Task: estimate the r²SCAN result for an O atom (bonded to 3 Ga; 3.09 Å from the defect) at an O vacancy (charge +2; the missing O was bonded to 4 Ga; nearest metals Ga at 2.1 Å, Ga at 2.1 Å, Ga at 2.3 Å, Ga at 2.4 Å and Ga at 3.1 Å) in amorphous-phase Ga<sub>2</sub>O<sub>3</sub> (remark: not checked against measurements; a learned potential made the glass; without the cell's charged background, about 0.2 eV higher per unit of positive charge; with the core hole its sign may differ).
Answer: O 1s binding energy shift in the initial-state approximation, relative to the O mean in the pristine film 0.64 eV and ΔE<sub>B</sub>(O 1s, initial state) with respect to the same site in the defect-free cell 0.33 eV